DFT results

We ran r2SCAN on the (001) HfAg surface (#129) and found that its surface energy is 1.29 J/m².
We ran r2SCAN on the (001) BaTiN2 surface (#129) and found that its surface energy is 0.41 J/m².
We ran r2SCAN on the (22-1) Ra3La4O9 surface (#9) and found that its surface energy is 0.67 J/m².
We ran r2SCAN on the (133) surface of Y3Ge5 (Fdd2) and found that its surface energy is 0.89 J/m².
When the (210) Zn3P2S8 surface (#118) is calculated with r2SCAN (remark: may be polar), the surface energy is 0.42 J/m².
When the (010) Dy2SbSe surface (#59) is calculated with r2SCAN, the surface energy is 0.53 J/m².
When the (100) Bi3Ga5O12 surface (#230) is calculated with r2SCAN (remark: may be polar), the surface energy is 1.43 J/m².
We ran r2SCAN on the (201) CaPtAl surface (#62) and found that its surface energy is 1.08 J/m².
We ran r2SCAN on the (010) Hf7IrO16 surface (#1) and found that its surface energy is 1.32 J/m².
We ran r2SCAN+U+rVV10 on the (110) dittmarite-type KMnPO4·H2O surface and found that its surface energy is 0.58 J/m².
When the (001) Ca2Zn(PO4)2 surface (#12) is calculated with r2SCAN, the surface energy is 0.43 J/m².
We ran r2SCAN on the (010) surface of Hf2CuSi4 (Cmcm) and found that its surface energy is 1.83 J/m².